{"compound": "rock salt lead selenide", "system": "W_Pb center", "method": "r2SCAN+rVV10", "Bader charge of the W atom in charge state +4 [e]": 1.60, "Bader charge of the W atom in charge state +3 [e]": 1.52, "Bader charge of the W atom in charge state +2 [e]": 1.41, "Bader charge of the W atom in charge state +1 [e]": 1.26}
{"compound": "InAlP₂", "space_group": "P4̄m2", "system": "W_In center", "method": "r²SCAN", "remark": "this charge state isn't settled", "Bader charge of the W atom in charge state 0 [e]": 1.04, "Bader charge of the W atom in charge state -1 [e]": 0.89}
{"compound": "W(110) with an adatom", "system": "added W atom (originally bonded to 4 W) carrying 1 CO, 1.77 nm² cell", "method": "r2SCAN+rVV10", "remark": "a state may be metastable", "Bader charge on W [e]": 0.35, "total ligand charge from Bader analysis [e]": -1.23, "outward displacement Δz of the tungsten atom [Å]": 0.03, "shortest bond length between the W atom and the surface [Å]": 2.44, "number of remaining W–surface bonds": 4}
{"compound": "GaAl₃P₄", "space_group": "P4̄3m", "system": "Wᵢ center, alloy with an ordered atomic arrangement", "method": "r²SCAN", "Bader charge of the W atom in charge state +3 [e]": 0.73, "Bader charge of the W atom in charge state +2 [e]": 0.49, "Bader charge of the W atom in charge state +1 [e]": 0.19, "Bader charge of the W atom in charge state 0 [e]": -0.10}